DFT results

Formula & Symmetry & System & Theory & Remark & Result \\
\hline
isolated neutral Rb–Xe diatomic system & - & lowest electronic state found, classical scattering, repulsive part of the potential, vs. center-of-mass energy & scalar-relativistic ωB97M-V & not checked against measurements & MTCS at 100 eV 6.22 Å²; MTCS at 300 eV 3.61 Å²; MTCS at 1000 eV 1.89 Å²; MTCS at 3000 eV 0.991 Å² \\
an As dangling bond (backed by one Al, one Ga and one In) with added Cl near the interface of Al2O3 on As-terminated In0.5Ga0.5As(001) & - & 0.8 Å into the In0.5Ga0.5As from interface 2, the lower As-terminated (001) face of In0.5Ga0.5As against Al2O3 & HISS & one site in one model; the carrier is trapped on other atoms nearby; the site was built around H, so may be tight; a lower structure may be missing; a nearby site is lower; a lower state of another sort isn't counted; not checked against measurements & Cl binding energy at fixed charge state q = 0 (free-atom reference, positive = bound) 2.28 eV \\
α-germanium & - & Se$_{\mathrm{Ge}}$ defect, net magnetization 0 μB (q = +2), 1 μB (q = +1) & DD-r²SCAN & - & ΔQ in the one-dimensional configuration coordinate diagram (+2/+1) 0.70 amu^½ Å; maximum displacement of any atom between the q = +2 and q = +1 geometries 0.02 Å \\
amorphous Si$_3$N$_4$ with surface densities of 4.3 NH$_2$ and 4.3 NH per nm² & - & reaction N-H* + MoCl5 → N-MoCl4* + HCl at a full inhibitor layer of butylamine (bound by BuNH2 → C4H11N*; 1.7 per nm²), less one molecule per cell,, lateral cell area 1.16 nm², under 10 Pa of gas & transition-state theory on optB88-vdW//r²SCAN+rVV10 & not checked against measurements; an unconfirmed saddle; its edge-sharing tetrahedra may be unusually reactive; one patch of a glass that a learned potential made; the separated products may be too high; the slab has a lower form; with estimated vibrations & log10 of the site-normalised net rate (s⁻¹) at 250 °C, parallel reactions not considered 4.1; log10 of the site-normalised net rate (s⁻¹) at 400 °C, parallel reactions not considered 4.1; log10 of the site-normalised net rate (s⁻¹) at 550 °C, parallel reactions not considered 4.0 \\
(2×1) Si(001) with H termination everywhere else & - & band of the wag of H bonded to B and Si (mixed with the motion of the slab's own bonds; twist of BH2 bonded to two Si; one mode per cell) at the reacting site after the step B2H6(g) → BH3* + BH3(g) (at the two atoms of one dimer (bare Si and bare Si)), cell covering 2.4 square nanometres & rev-vdW-DF2 & the product may have lower forms; less sure, as it couples to atoms that were held & harmonic frequency ω 454 cm⁻¹ \\
the reaction Rh(cod)(Cp)* + O* → Rh(cyclo[CCHCHCHCH])(cod)* + OH* on Rh(111) precovered with 7.6 O per nm² & - & 1.57 nm² cell, cod: 1,5-cyclooctadiene & harmonic transition-state theory on r²SCAN+rVV10//rev-vdW-DF2 & the same calculation in rev-vdW-DF2 missed its lab check on clean surfaces' barriers; the layer rearranges into a higher form than its reference, and a lower one may exist; the search may have missed a lower arrangement of the layer; the slab's lower magnetic state isn't used; may be too fast, as any rise to the separated fragments isn't counted & log10 of the forward rate coefficient in s⁻¹ per surface site at 200 °C, for unit coverages of the reactants 8.1; log10 of the forward rate coefficient in s⁻¹ per surface site at 300 °C, for unit coverages of the reactants 8.9; log10 of the forward rate coefficient in s⁻¹ per surface site at 400 °C, for unit coverages of the reactants 9.5 \\
a-InZnO (In:Zn = 2:1) & - & hydroxyl's O at interstitial H (charge +1) & HSE06 on r²SCAN geometries & such values missed their lab check; a learned potential made the glass; some sites include a lasting rearrangement of the glass & mean magnitude of the ¹⁷O quadrupolar coupling constant C_Q over 8 sites 4.97 MHz; unsigned ¹⁷O QCC (C_Q), min. over 8 sites 3.54 MHz; max abs(C_Q) of ¹⁷O over 8 sites 5.80 MHz; ¹⁷O C_Q magnitude std. dev. (1σ, 8 sites) 0.76 MHz \\
amorphous indium gallium oxide (2:1 In:Ga) with one O replaced by F & - & site: O, original bonds: In 2.16/2.17/2.25/2.30 Å, Fermi level: CBM, reference states: ½F$_2$ and ½O$_2$ & HISS & a learned potential made the glass; not checked against measurements; one site in one model; may include the glass's own relaxation; includes a lasting rearrangement of the glass & energy of formation for charge state -1 1.07 eV \\
clean Si(001)-2×1, strained by +1.5% in its plane & - & reaction Ga (adatom) + Si (top layer) → Ga (top layer) + Si (adatom) (an adatom's exchange into the top layer), 2.44 nm² cell & transition-state theory on rev-vdW-DF2//r²SCAN+rVV10 & not checked against measurements; a bare dimer is flat rather than buckled in some state; its electronic state is in doubt; on this stretched face a flat dimer may be lower & log k (base 10, s⁻¹), 400 °C 3.0; log k (base 10, s⁻¹), 600 °C 5.3; log k (base 10, s⁻¹), 800 °C 6.7; log k (base 10, s⁻¹), 1000 °C 7.6 \\
wurtzite GaN with In on 33.3% of the cation sites & - & (0001) film at 0% biaxial strain, one quasi-random Ga32In16N48 cell & r²SCAN+rVV10 & - & mean Born effective charge of gallium at right angles to the c axis 2.69 e; mean c-axis Born effective charge of Ga 2.82 e; mean Born effective charge of indium at right angles to the c axis 2.78 e; mean c-axis Born effective charge of In 2.96 e; mean Born effective charge of nitrogen at right angles to the c axis -2.72 e; mean c-axis Born effective charge of N -2.86 e \\
bixbyite In2O3 & Ia-3 & Ga on In's site, on the In site with 6 O neighbours at a mean 2.18 Å, net spin 1 μB at charge +1 and 0 μB at charge 0 & DD-r²SCAN & the host also self-traps holes; such values missed their lab check & vertical valence-band-to-defect transition energy, initial charge +1 2.13 eV \\
bare anatase TiO2(101) & - & O atom (bonded to C, and to Ti of the surface) of intact adsorbed HCOOH, coverage 0.86 per nm² & r²SCAN on r²SCAN+rVV10 geometries & - & ground-state QTAIM charge of O -1.24 e; Bader charge of O with the core hole (hole charge included) -0.71 e; Bader electrons gained by the adsorbate upon core-hole creation (overestimates the charge transfer) 0.16 \\
decomposition of surface-bound CH$_3$C(O)CCHC(CCH)CH(CH)CH$_2$ to surface-bound CH$_3$C(O)CCHC(CCH)CH(C)CH$_2$ and hydrogen adatom on Ru(10$\bar{1}$5) & - & - & optB88-vdW//rev-vdW-DF2 & not checked against measurements & Δ$_r$E for separately adsorbed species -0.08 eV \\
clean (110) surface of molybdenum & - & Si atom (bonded to 2 N and 2 C) of intact adsorbed SiMe2(NMe2)2, surface coverage 0.89 nm⁻² & PBEsol ΔSCF on r²SCAN+rVV10 geometries & its lab check passed, but had no case like this; at best metastable, as a reacted form is lower; the hole is probably overscreened in this small cell & silicon 2p3/2 electron binding energy below the Fermi level after calibration against a single experimental peak 101.98 eV \\
the aqueous oxidation of the Ga-As bond of GaCl2(H2O)-AsH2 (a cluster model of GaAs) by H2O2 & - & 3 further explicit waters, etchant at 1 mol/L, multistep oxidation & PBE0-D3(BJ)/SMD//B3LYP-D4 & this method missed its lab check; B3LYP-D4 and ωB97M-V disagree, so the saddle may be misplaced; the metal has fewer neighbors than in many solids, so may react far more easily than its film; the metal may hold too few waters; ωB97M-V's barriers on metals are below measured ones & ΔG‡(25 °C, largest rise from reactants or any earlier minimum) 76.1 kJ/mol; base-10 logarithm of the per-bond Eyring rate in s⁻¹ at 25 °C and an etchant concentration of 1 mol L⁻¹ -0.5 \\
sphalerite-structure Al$_{0.75}$Sc$_{0.25}$N:Lu (2.08 at.% of cations) & - & unstressed, disorder represented by a single Al$_{35}$Sc$_{12}$LuN$_{48}$ quasirandom cell & r²SCAN+rVV10 & - & Bader charge of Al (average) 2.48 e; Bader charge of Sc (average) 1.86 e; Bader charge of Lu (average) 1.88 e; Bader charge of N (average) -2.32 e \\
atomic F adsorbed on a free monolayer of MoSe$_2$ & - & coverage of 0.66 nm⁻² & HSE06-D3//r²SCAN+rVV10 & not checked against measurements & adsorption energy, defined as E(adsorbate/surface) − E(surface) − E(free adsorbate) -1.34 eV; adsorption energy referenced to half a gas-phase F$_2$ molecule -0.57 eV \\
α-aluminium oxide & - & V$_{\mathrm{O}}$ defect, net magnetization 0 μB (q = +2), 1 μB (q = +1) & DFT-r2SCAN & such values missed their lab check & Franck–Condon relaxation energy in charge state +2 after a vertical transition from charge state +1 1.52 eV; Huang–Rhys factor in charge state +2, starting from the geometry of charge state +1 24; accepting-mode phonon energy ħΩ for charge state +2, along the +2/+1 configuration coordinate 54 meV; Franck–Condon relaxation energy in charge state +1 after a vertical transition from charge state +2 1.54 eV; Huang–Rhys factor in charge state +1, starting from the geometry of charge state +2 24; accepting-mode phonon energy ħΩ for charge state +1, along the +2/+1 configuration coordinate 55 meV \\
Hf(NH)F3 adsorbed on Hf/N-terminated HfN(100) & - & - & rev-vdW-DF2 & this method missed its lab check & E$_f$ (vs. Hf(s), HF(g), NH$_3$(g), H$_2$(g)) -8.87 eV \\
amorphous SiO$_2$ surface with an OH density of 4.1 nm⁻² & - & bis(ethylcyclopentadienyl)ruthenium adsorbed on a full inhibitor layer of butanoic acid (bound by nPrCOOH + OH* → C4H7O2* + H2O; 3.4 per nm²), less one molecule per cell,, cell footprint 1.45 nm² & transition-state theory on r²SCAN+rVV10 & not checked against measurements; one patch of a glass that a learned potential made; the slab has a lower form; with estimated vibrations & Arrhenius activation energy for molecular desorption (250 °C) 0.70 eV; log10(A$_{des}$ / s⁻¹) for molecular desorption at 250 °C 18.2; common logarithm of k$_{des}$ in s⁻¹ for the molecularly adsorbed species leaving intact at 150 °C 9.9; common logarithm of k$_{des}$ in s⁻¹ for the molecularly adsorbed species leaving intact at 250 °C 11.5; common logarithm of k$_{des}$ in s⁻¹ for the molecularly adsorbed species leaving intact at 350 °C 12.6 \\
tetragonal P42/nmc phase of Hf$_{0.5}$Zr$_{0.5}$O$_2$ with Gd (3.12% of cation sites) and Ga (3.12% of cation sites), charge-balanced by vacancies on 1.56% of the O sublattice & - & unstressed, disorder represented by a single Hf$_{15}$Zr$_{15}$GdGaO$_{63}$ quasirandom cell & DFT-HSE06 & the same calculation in r2SCAN+rVV10 missed its lab check; the tetragonal cell is distorted, and is tetragonal only on average & tr(ε^S)/3 (static, relative) 48.3; lowest principal static dielectric constant at constant strain 19.2; intermediate principal static κ at fixed strain 41.9; largest principal static dielectric constant at fixed strain 83.9 \\
4-atom Cu cluster on TiN(111), with a full layer of O in the places of the next N, and H on one O in three & - & lowest total energy among the structures sampled, no cluster-surface reaction & RPBE & the same calculation in r2SCAN+rVV10 missed its lab check; an idealized termination & formation energy per atom with respect to bulk metal 1.46 eV; cohesive energy per atom of the adsorbed cluster, including its bonding to the surface, vs. free atoms (positive = bound) 1.58 eV; binding energy relative to separate adsorbed clusters of 2 and 2 atoms (positive if bound) 0.80 eV \\
gas-phase reaction Al(CH3CH(CH3)O)(CH3)2 + SiF(OH)(OSiH3)2 → Al(OSiF(OSiH3)2)(CH3CH(CH3)O)(CH3) + CH4 & - & second reactant: a molecular model of a silanol beside a fluoride; surface modeled: silica & r²SCAN-D4//ωB97X-D3(BJ) & not checked against measurements; the new group bends back onto the metal, which a surface may not allow & enthalpy change from reactants to products at 298 K -184.3 kJ/mol \\
one In atom on free-standing pristine monolayer 1T-HfS2 & - & - & r²SCAN+rVV10 & not checked against measurements; may not be converged & ΔE‡ for passage through the sheet, relative to the landing site 5.75 eV \\
single Re adatom on a free-standing pristine 1T-TiS$_2$ monolayer & - & transition state for permeation through the layer & r²SCAN+rVV10 & - & sheet deformation energy 4.81 eV \\
H at an interstitial site in amorphous Ga-Zn oxide (Ga:Zn = 1:2 at. ratio) & - & - & DD-PBE0 & a learned potential made the glass; not checked against measurements; in r2SCAN it would probably ionise first at some sites; a larger cell would probably lower r2SCAN's barrier at some sites & standard deviation among sites of the lowest single-hop barrier for hydrogen hopping from a metal to a hydroxyl, charge state -1 0.38 eV \\
the reaction CHCHC* → CHCC* + H* on Si-terminated C49-TiSi2(021) (axes a < c < b) & - & - & harmonic transition-state theory on rev-vdW-DF2 & this method missed its lab check on barriers; a much lower path may exist & log10 of the forward rate constant in s⁻¹ at 200 °C -1.4; log10 of the forward rate constant in s⁻¹ at 300 °C 1.2; log10 of the forward rate constant in s⁻¹ at 400 °C 3.0; log10(k$_{rev}$/s⁻¹) at 300 °C, per site at unit coverages 3.5 \\
C vacancy near the interface of SiO2 on 4H-SiC(11-20) & - & 4-fold Si-coordinated site in 4H-SiC, 5.3 Å away from interface 2 & DFT-HSE06 & one site in one model & net spin moment of the cell at charge -1 1 μB; shortest Si-Si distance across the vacancy in charge state -1 2.56 Å; maximum on-site spin moment from Hirshfeld partitioning, on Si, charge state -1 0.18 μB \\
P21/c monoclinic phase of Hf$_{0.5}$Zr$_{0.5}$O$_2$ with Ge dopants occupying 6.25% of cation sites & - & film constrained in plane to the (111) net of the polar phase, biaxially strained by -1%, own lowest-energy orientation, alloy modeled by one Hf$_{15}$Zr$_{15}$Ge$_2$O$_{64}$ SQS & r²SCAN+rVV10 & not checked against measurements; the monoclinic phase is strongly distorted & tr(ε^S)/3 (static, relative) 23.1; clamped static ε$_⊥$, with the long axis at approx. 55° and the twofold axis at approx. 55° to the film normal and the normal within its acute angle 21.6; one third of the trace of the optical dielectric tensor 4.69; lowest principal static dielectric constant at constant strain 16.2; intermediate principal static κ at fixed strain 22.9; largest principal static dielectric constant at fixed strain 30.2 \\
gas-phase reaction Rh(EtCp)(cod) → Rh(EtCp) + cod & - & cod: 1,5-cyclooctadiene & PBE0-D3(BJ) & not checked against measurements & molar enthalpy of reaction at 298 K 359.9 kJ/mol; molar reaction entropy at 298 K, 1 bar 235 J/(mol K) \\
isolated neutral K–Tl diatomic system & - & ΔE = E$_{pair}$ − ΣE_atom, lowest electronic state identified & scalar-relativistic ωB97M-V & not checked against measurements; lacks spin-orbit coupling, which matters here & interatomic potential energy U(r) at r = 2.8 Å 0.043 eV; interatomic potential energy U(r) at r = 3 Å -0.249 eV \\
surface reaction CoHCl* + H* ⟶ CoCl* + H$_2$* on the Al/Co-terminated CoAl(110) slab & - & - & RPBE//rev-vdW-DF2 & the program warned about an electronic state; only an estimate, as no saddle converged & E$_a$ relative to separately adsorbed reactants 1.26 eV \\